Calculated properties

At the transition-state theory on rev-vdW-DF2//r²SCAN+rVV10 level, the reaction O-ZnCl* + H2O → O-Zn(OH)* + HCl (co-reactant's ligand exchange; following O-H* + ZnCl2 → O-ZnCl* + HCl; the grafted Zn is bonded to one O and one OH of the surface) on (101)-oriented alpha-cristobalite SiO2 with a silanol number of 4.9 OH/nm2 (all single silanols) (in-plane supercell area of 1.63 nm²) (remark: r2SCAN+rVV10 missed its lab check on barriers; the products lie above the transition state) shows a log10 of the rate constant (s⁻¹) for reaction from the adsorbed state at 400 °C of 3.7.